Calculated properties

- a-InGaZnO4 obtained at a quenching rate of 3 K ps⁻¹, O atom (neighbours Ga at 1.86 Å (which has 4 O), Ga at 1.91 Å (5 O), Zn at 2.00 Å (4 O)), pristine, quenched model 3, 1 eV broadening, energies calibrated against the measured ZnO peak: r2SCAN with a full core hole (remark: not checked against measurements; a learned potential made the glass) X-ray absorption cross-section σ at O K-edge peak 1 of 3 1.48 Mb, O K-edge XANES peak height (absolute cross section, 2nd of 3 peaks) 0.65 Mb, O K-edge XANES intensity at the top of peak 3 of 3 (as a cross section) 0.63 Mb
- TiN (100), bare, reaction [C6H6N]* + Mo(NtBu)2(NMe2)2 → NMe2* + [C6H6N]Mo(NtBu)2(NMe2) (Mo(NtBu)2(NMe2)2 = bis(tert-butylimido)bis(dimethylamido)molybdenum) at a full inhibitor layer of aniline (bound by aniline → C6H6N* + ½ H2; 4.5 per nm²), 1.78 nm² supercell: optB88-vdW//r2SCAN+rVV10 (remark: not checked against measurements; from a constrained structure, not a true saddle; its electronic state is in doubt) reaction barrier from the adsorbed state 6.09 eV
- a-Ga-Zn-O (cation ratio Ga:Zn = 1:1), O atom (neighbours Ga at 1.84 Å (which has 4 O), Zn at 1.86 Å (3 O), Zn at 1.87 Å (4 O); 2.8 Å from the defect) at interstitial H (charge 0; as H on metal; nearest metals Zn at 1.8 Å, Zn at 1.9 Å, Zn at 3.0 Å, Ga at 3.2 Å and Zn at 3.3 Å): r2SCAN (remark: a learned potential made the glass; the structure isn't a minimum in HSE06; this form is never the stable one in HSE06) Fermi contact coupling A_iso of ¹⁷O -14.0 MHz, ¹⁷O hyperfine tensor eigenvalue closest to zero 2.4 MHz, ¹⁷O hyperfine tensor eigenvalue of second-largest magnitude 2.5 MHz, principal ¹⁷O hyperfine coupling constant of largest magnitude -46.8 MHz
- orthorhombic nickel monosilicide in Pnma, no. 62, free-standing 1.11 nm thick (001) film, 16 atomic planes, both surfaces ending in Si 0.59 Å above the adjacent Ni plane as cut, current in the [010] direction at 300 K, from atomic-sphere projections: r2SCAN relative contribution of atomic layer 7 from the top (nickel) to the ballistic conductance 8.1 %, relative contribution of atomic layer 8 from the top (silicon) to the ballistic conductance 2.0 %, relative contribution of atomic layer 9 from the top (silicon) to the ballistic conductance 2.0 %, relative contribution of atomic layer 10 from the top (nickel) to the ballistic conductance 8.1 %, relative contribution of atomic layer 11 from the top (nickel) to the ballistic conductance 8.3 %, relative contribution of atomic layer 12 from the top (silicon) to the ballistic conductance 2.0 %